According to MACE-MPA-0 (machine-learned potential), RhCo3 (P4/mmm, tetragonal) has a GH of 104.7 GPa, a Hill-averaged Young's modulus of 269.7 GPa, an elastic constant C11 of 366.9 GPa, an elastic constant C12 of 88.89 GPa, an elastic constant C13 of 178.5 GPa and an elastic constant C33 of 282.2 GPa.

According to HSE06, the Pt3Cu4(11-20) surface (R3m, rhombohedral) (d_slab = 5.3 Å) (remark: doubtful: it includes the strain energy of another functional's geometry) has a surface energy γ of 1.89 J m⁻².

At the WC level, Cl at the F position in CaNiF6 (R-3, rhombohedral) (1-in-24 replacement) (remark: doubtful: it includes the strain energy of another functional's geometry) shows a substitution energy of 1.73 eV.

According to PBEsol+D3(BJ), a neutral Al-on-Sb antisite (site 2 of 2) in Al7As4Sb3 (Imm2, orthorhombic) (28-atom supercell, elemental reference states) (remark: doubtful: it includes the strain energy of another functional's geometry) has an E_form of 2.75 eV.

At the HSE06 level, a (110)-oriented film of BaCd (film thickness ~9 Å) shows a calculated bandgap of 0.00 eV.

At the HISS+SOC level, the Cd3S2Te(0 1 0) surface (Fdd2, orthorhombic) (d_slab = 19.2 Å) shows a calculated bandgap of 2.21 eV.

At the r2SCAN level, a neutral Ti-on-Ba antisite in BaTiO3 (Amm2) (30-atom cell) shows a mean outward NN displacement Δr around the defect of -0.052 Å and a maximum displacement of a host atom from its unrelaxed position of 0.282 Å.

According to HSE06, Cs at the Ba position (8-fold site) in tribarium silicate (I4/mcm, tetragonal) (1-in-12 replacement) has a calculated maximum gap around the Fermi energy of 3.994 eV, a calculated energy gap between occupied and unoccupied states of 0.122 eV, a net spin magnetisation per cell of 1 Bohr magnetons and a max. atomic spin moment ms of 0.395 Bohr magnetons.

According to r2SCAN+rVV10, a neutral Sn-on-Se antisite (next to 2 Sn and 1 Ti) in Ti2Sn2S5Se3 (Cm, monoclinic) (24-atom supercell, elemental reference states) (remark: doubtful: it includes the strain energy of another functional's geometry) has an E_form of -0.04 eV.

At the HSE06 level, the LaAu2ZnGa2(11-20) surface (P-3m1, trigonal) (d_slab = 8.7 Å) shows a work function of 3.96 eV.

According to WC, the (110) surface of NbCr (Pm-3m) (10.8 Å film) has a calculated bandgap of 0.00 eV.

According to HSE06, a (110)-oriented film of Zr3AlN (film thickness ~10 Å) has an electronic density of states near the Fermi level (within about 0.2 eV) of 0.576 states/eV per atom.

According to RS-DDH, ordered In0.6Ga0.4P (I-4m2, tetragonal) has a calculated bandgap of 1.51 eV.

According to HSEsol, the LaTaGe(1 0 0) surface (P4/nmm, tetragonal) (d_slab = 8.1 Å) has a work function of 3.32 eV.

According to SG4, the YRh3P(1 0 0) surface (I4mm, tetragonal) (d_slab = 3.9 Å) has a work function of 4.07 eV.

According to PBEsol, Sb at the Si position in Ag2In2SiS6 (Cc, monoclinic) (1-in-4 replacement) (remark: doubtful) has a substitution energy of 2.88 eV.

According to PBEsol+DMFT, BaVAsO6 (P312, trigonal) has a calculated bandgap of 2.10 eV.

According to HISS, the ordered Mg0.8Zn0.2In(1 0 1) surface (P4/mmm, tetragonal) (d_slab = 6.3 Å) has a calculated bandgap of 0.00 eV.

According to r2SCAN, the Ca2PtAu(1 1 0) surface (P4/mmm, tetragonal) (d_slab = 5.0 Å) has a surface energy γ of 0.73 J m⁻².

At the r2SCAN level, LaScTl2Se4 (P2/m, monoclinic) shows a unit-cell parameter a of 7.272 Å, a cell length b of 4.191 Å and a length of lattice vector c of 8.060 Å.

At the HISS+SOC level, the (010) surface of Cd2ZnS2Te (Cm) (4.1 Å film) shows a CBM depth below vacuum of 3.12 eV.

According to r2SCAN+rVV10, V2Al3 (P4132, cubic) has an electronic density of states near the Fermi level (within about 0.4 eV) of 0.776 states/eV per atom.

According to r2SCAN+rVV10, Zr at the In position in indium orthovanadate-V (1-in-4 replacement) has a substitution energy of -5.39 eV.

At the r2SCAN level, a neutral O interstitial in Ca4Pd2N (I4/mmm) (35-atom cell) shows an electronic density of states near the Fermi level (within about 0.4 eV) of 0.319 states/eV per atom.